Computed values

Formula	Space group	System	Functional	Electron affinity χ [eV]
Li2La2Ti3O10	I4/mmm	(103) surface, ending in half a plane of TiO over O, from the bulk band edges	hybrid DFT (HSE06)	3.1
Zn$_4$P$_6$N$_{12}$Te(1 1 0) surface	I$\bar{4}$3m, cubic	terminated by a half layer of P over 2 N, from the bulk band edges	hybrid DFT (HSE06)	1.7